{"compound": "Cd₂ZnSe₃", "space_group": "Imm2", "method": "r²SCAN's bands fitted to HSE06's (with spin-orbit coupling)", "energy gap Eg of the band structure used, at the HSE06+SOC level [eV]": 1.60}
{"compound": "MgZnAsI", "space_group": "P-3m1", "system": "temperature: 900, bands: hse06, carriers: holes, doping: 19", "method": "r²SCAN's bands fitted to HSE06's (with spin-orbit coupling)", "energy gap Eg of the band structure used, at the HSE06+SOC level [eV]": 1.45}
{"compound": "CuAu₂NbTe₄", "space_group": "P-42m", "system": "temperature: 600, bands: hse06, carriers: electrons, doping: 19", "method": "r²SCAN's bands fitted to HSE06's (with spin-orbit coupling)", "energy gap Eg of the band structure used, at the HSE06+SOC level [eV]": 1.25}
{"compound": "NaYSnTe₃", "space_group": "Imm2", "system": "temperature: 600, bands: hse06, carriers: holes, doping: 19", "method": "r²SCAN's bands fitted to HSE06's (with spin-orbit coupling)", "energy gap Eg of the band structure used, at the HSE06+SOC level [eV]": 1.48}
{"compound": "PbCuScTe₃", "space_group": "Cmcm", "system": "temperature: 600, bands: hse06, carriers: electrons, doping: 19", "method": "r²SCAN's bands fitted to HSE06's (with spin-orbit coupling)", "energy gap Eg of the band structure used, at the HSE06+SOC level [eV]": 0.29}
{"compound": "Sr₃LaBi₃", "space_group": "R3c", "system": "temperature: 600, bands: hse06, carriers: electrons, doping: 19", "method": "r²SCAN's bands fitted to HSE06's (with spin-orbit coupling)", "energy gap Eg of the band structure used, at the HSE06+SOC level [eV]": 0.17}
{"compound": "TlAu₂InTe₄", "space_group": "I222", "system": "temperature: 600, bands: hse06, carriers: holes, doping: 19", "method": "r²SCAN's bands fitted to HSE06's (with spin-orbit coupling)", "energy gap Eg of the band structure used, at the HSE06+SOC level [eV]": 0.75}
{"compound": "Zn₂AuInSn₂Te₈", "space_group": "P-4", "system": "temperature: 600, bands: hse06, carriers: electrons, doping: 19", "method": "r²SCAN's bands fitted to HSE06's (with spin-orbit coupling)", "energy gap Eg of the band structure used, at the HSE06+SOC level [eV]": 0.83}
{"compound": "Y₃AgCuAuTe₆", "space_group": "P1", "method": "r²SCAN's bands fitted to HSE06's (with spin-orbit coupling)", "energy gap Eg of the band structure used, at the HSE06+SOC level [eV]": 0.70}
{"compound": "Cu3Au3Nb2Te8", "space_group": "R3m", "system": "temperature: 600, bands: hse06, carriers: holes, doping: 19", "method": "r²SCAN's bands fitted to HSE06's (with spin-orbit coupling)", "energy gap Eg of the band structure used, at the HSE06+SOC level [eV]": 1.43}
{"compound": "Ba3Th3Cu6Sb8", "space_group": "R3", "system": "temperature: 300, bands: hse06, carriers: holes, doping: 19", "method": "r²SCAN's bands fitted to HSE06's (with spin-orbit coupling)", "energy gap Eg of the band structure used, at the HSE06+SOC level [eV]": 0.54}
{"compound": "AgAu₂Ge₂Si₃P₆", "space_group": "I-42m", "system": "temperature: 900, bands: hse06, carriers: holes, doping: 19", "method": "r²SCAN's bands fitted to HSE06's (with spin-orbit coupling)", "energy gap Eg of the band structure used, at the HSE06+SOC level [eV]": 0.74}
{"compound": "Tl₄Si₂Te₅Se", "space_group": "P2₁", "system": "temperature: 600, bands: hse06, carriers: electrons, doping: 19", "method": "r²SCAN's bands fitted to HSE06's (with spin-orbit coupling)", "energy gap Eg of the band structure used, at the HSE06+SOC level [eV]": 0.83}
{"compound": "BiTe₄I", "space_group": "P3m1", "system": "temperature: 600, bands: hse06, carriers: holes, doping: 19", "method": "r²SCAN's bands fitted to HSE06's (with spin-orbit coupling)", "energy gap Eg of the band structure used, at the HSE06+SOC level [eV]": 0.36}
{"compound": "RbSn3Sb3", "space_group": "Cmc21", "method": "r²SCAN's bands fitted to HSE06's (with spin-orbit coupling)", "energy gap Eg of the band structure used, at the HSE06+SOC level [eV]": 0.94}
{"compound": "Ba₄PtBi₂", "space_group": "I-42d", "system": "temperature: 600, bands: hse06, carriers: electrons, doping: 19", "method": "r²SCAN's bands fitted to HSE06's (with spin-orbit coupling)", "energy gap Eg of the band structure used, at the HSE06+SOC level [eV]": 0.42}
{"compound": "MgHg3As16", "space_group": "P1", "system": "temperature: 600, bands: hse06, carriers: electrons, doping: 19", "method": "r²SCAN's bands fitted to HSE06's (with spin-orbit coupling)", "energy gap Eg of the band structure used, at the HSE06+SOC level [eV]": 0.97}
{"compound": "Ag₃TaSe₄", "space_group": "P-43m", "system": "temperature: 900, bands: hse06, carriers: electrons, doping: 19", "method": "r²SCAN's bands fitted to HSE06's (with spin-orbit coupling)", "energy gap Eg of the band structure used, at the HSE06+SOC level [eV]": 2.45}
{"compound": "Hg2W3MoSe8", "space_group": "P-3m1", "system": "temperature: 600, bands: hse06, carriers: electrons, doping: 19", "method": "r²SCAN's bands fitted to HSE06's (with spin-orbit coupling)", "energy gap Eg of the band structure used, at the HSE06+SOC level [eV]": 0.83}
{"compound": "CuAgAsP₃", "space_group": "P2₁/c", "system": "temperature: 600, bands: hse06, carriers: electrons, doping: 19", "method": "r²SCAN's bands fitted to HSE06's (with spin-orbit coupling)", "energy gap Eg of the band structure used, at the HSE06+SOC level [eV]": 0.85}
{"compound": "TlCuHfS3", "space_group": "P21/m", "system": "temperature: 900, bands: hse06, carriers: electrons, doping: 19", "method": "r²SCAN's bands fitted to HSE06's (with spin-orbit coupling)", "energy gap Eg of the band structure used, at the HSE06+SOC level [eV]": 1.56}
{"compound": "Pb₇Bi₄Te₁₁Se₂", "space_group": "C2/m", "method": "r²SCAN's bands fitted to HSE06's (with spin-orbit coupling)", "energy gap Eg of the band structure used, at the HSE06+SOC level [eV]": 0.13}
{"compound": "GeI₂", "space_group": "P6₃/mmc", "system": "temperature: 600, bands: hse06, carriers: electrons, doping: 19", "method": "r²SCAN's bands fitted to HSE06's (with spin-orbit coupling)", "energy gap Eg of the band structure used, at the HSE06+SOC level [eV]": 1.98}
{"compound": "Te₂S", "space_group": "C2", "system": "temperature: 600, bands: hse06, carriers: holes, doping: 19", "method": "r²SCAN's bands fitted to HSE06's (with spin-orbit coupling)", "energy gap Eg of the band structure used, at the HSE06+SOC level [eV]": 1.20}
{"compound": "Ge₃O₃N₂", "space_group": "Cmc2₁", "system": "temperature: 300, bands: hse06, carriers: electrons, doping: 19", "method": "r²SCAN's bands fitted to HSE06's (with spin-orbit coupling)", "energy gap Eg of the band structure used, at the HSE06+SOC level [eV]": 4.28}
{"compound": "AgZnAuSiTe₄", "space_group": "I-4", "system": "temperature: 300, bands: hse06, carriers: electrons, doping: 19", "method": "r²SCAN's bands fitted to HSE06's (with spin-orbit coupling)", "energy gap Eg of the band structure used, at the HSE06+SOC level [eV]": 1.18}
{"compound": "LaY₃Rh₃PtSbTe₃", "space_group": "R3m", "system": "temperature: 600, bands: hse06, carriers: holes, doping: 19", "method": "r²SCAN's bands fitted to HSE06's (with spin-orbit coupling)", "energy gap Eg of the band structure used, at the HSE06+SOC level [eV]": 0.66}
{"compound": "Y₄NiRh₃BiTe₃", "space_group": "R3m", "system": "temperature: 600, bands: hse06, carriers: holes, doping: 19", "method": "r²SCAN's bands fitted to HSE06's (with spin-orbit coupling)", "energy gap Eg of the band structure used, at the HSE06+SOC level [eV]": 0.67}
{"compound": "BiGeTe₃", "space_group": "R-3", "system": "temperature: 600, bands: hse06, carriers: holes, doping: 19", "method": "r²SCAN's bands fitted to HSE06's (with spin-orbit coupling)", "energy gap Eg of the band structure used, at the HSE06+SOC level [eV]": 0.53}
{"compound": "MgCd₂ZnO₄", "space_group": "Imma", "method": "r²SCAN's bands fitted to HSE06's (with spin-orbit coupling)", "energy gap Eg of the band structure used, at the HSE06+SOC level [eV]": 1.92}
{"compound": "NiGeS", "space_group": "P2₁3", "system": "temperature: 600, bands: hse06, carriers: holes, doping: 19", "method": "r²SCAN's bands fitted to HSE06's (with spin-orbit coupling)", "energy gap Eg of the band structure used, at the HSE06+SOC level [eV]": 0.22}
{"compound": "CdSb₂", "space_group": "Pna2₁", "method": "r²SCAN's bands fitted to HSE06's (with spin-orbit coupling)", "energy gap Eg of the band structure used, at the HSE06+SOC level [eV]": 1.17}